Calculated properties

AuAg₆In₂ intermetallic in No. 12 by GGA-PBEsol => bulk elastic modulus 111 GPa
Ti3AgTe6 in R-3 by PET-OMAD-S (machine-learned potential) => bulk elastic modulus 41 GPa
NbMn2S6 in C2/m by rVV10 => bulk elastic modulus 42 GPa
indium selenide (In₃Se₄) in No. 12 by PET-OMat-S (machine-learned potential) => bulk elastic modulus 36 GPa